Calculated properties

According to r²SCAN on r²SCAN+rVV10 geometries, intact adsorbed acetone on bare Mo(110) (coverage 0.89 per nm²) has a WF after adsorption of 4.08 eV. At the r²SCAN on r²SCAN+rVV10 geometries level, reacted Sn(NMe2)4 (split into C6H18N3Sn (on Co and Si) and C2H6N (on Si)) on Si-terminated bare CoSi2(111) surface (outermost trilayer Si-Co-Si) (adsorbed at an areal density of 0.91/nm²) (remark: other products may be lower) shows a WF after adsorption of 3.35 eV. At the r²SCAN on r²SCAN+rVV10 geometries level, intact adsorbed SiMe3(OMe) on adsorbate-free Cu (111) facet (adsorbed at an areal density of 1.14/nm²) shows a WF after adsorption of 3.74 eV. At the r²SCAN on r²SCAN+rVV10 geometries level, reacted BH3 (split into B (on Ir and O), 2 × H (on Ir) and OH (with O from the slab, with no bond to the surface)) on Ir(111), with a quarter layer of O in fcc hollows (2×2) (coverage 0.98 per nm²) (remark: other products may be lower) shows a WF after adsorption of 5.41 eV. At the r²SCAN on r²SCAN+rVV10 geometries level, reacted atomic F (turned into HF (with H from the slab, with no bond to the surface)) on Ru(0001) with 1 ML of H in fcc sites (adsorbed at an areal density of 0.99/nm²) (remark: other products may be lower) shows a WF after adsorption of 5.67 eV. At the r²SCAN on r²SCAN+rVV10 geometries level, intact adsorbed Zr(NMe2)4 on pristine RuAl (110) facet (adsorbed at an areal density of 1.00/nm²) shows a WF after adsorption of 3.49 eV. According to r²SCAN on r²SCAN+rVV10 geometries, intact adsorbed 3-hexyne on adsorbate-free W (110) facet (adsorbed at an areal density of 0.88/nm²) has a WF after adsorption of 4.00 eV. At the r²SCAN on r²SCAN+rVV10 geometries level, intact adsorbed N2 on clean (010) face of orthorhombic NiSi (Pnma, shortest axis b) (adsorbed at an areal density of 0.89/nm²) (remark: the thin slab distorts; the surface is metastable, as it has a lower form) shows a WF after adsorption of 4.70 eV. At the r²SCAN on r²SCAN+rVV10 geometries level, intact adsorbed N2O on adsorbate-free Rh (111) facet (adsorbed at an areal density of 1.01/nm²) (remark: at best metastable, as a reacted form is lower) shows a WF after adsorption of 5.59 eV. According to r²SCAN on r²SCAN+rVV10 geometries, intact adsorbed InCl3 on pristine NiAl (110) facet (adsorbed at an areal density of 1.08/nm²) has a WF after adsorption of 5.71 eV. According to r²SCAN on r²SCAN+rVV10 geometries, intact adsorbed Hf(OMe)4 on pristine TiN (100) facet (adsorbed at an areal density of 0.86/nm²) has a WF after adsorption of 2.13 eV.